Computed values

Compound  Space group  System  Method  Remark  M_tot per cell [Bohr magnetons]  Maximum local spin moment [Bohr magnetons]
monoclinic Y2O3  C2/m  H substituting for O (site 5 of 5), 1 in 18  r2SCAN  -  1  0.039
α-vanadium(V) oxide  -  Na_V defect, on 1 of 8 sublattice sites  LDA  -  0.000  0.000
SnSb2Te4  R-3m  Pt_Sn defect, on 1 of 4 sublattice sites  r2SCAN  doubtful: the moment doesn't fit the electron count, so bands are partly filled on this k-mesh  1.105  0.253
AtCl3  Cmc21  O substituting for Cl (site 3 of 3), 1 in 24  rev-vdW-DF2  -  0.916  0.297
ZnCu5O8  F-43m  Zn_Cu^× defect (6-fold site), supercell size: 28 atoms  HSE03  -  17  1.087
TlBr2I  C2/m  Se substituting for Br, 1 in 16  rVV10  -  1  0.380
MoOCl4  I4  P substituting for O, 1 in 4  DD-r2SCANH  -  1  0.329
magnesium germanium phosphide  I-42d  Nb_Ge defect, on 1 of 8 sublattice sites  PBEsol  -  1  0.470